First-principles data

ReAlSi (I4mm, #107)
functional: SOGGA
theoretical energy band gap: 0.21 eV

ZrWFe₂ (P4/mmm, #123)
functional: PBEsol+DMFT
theoretical energy band gap: 0.00 eV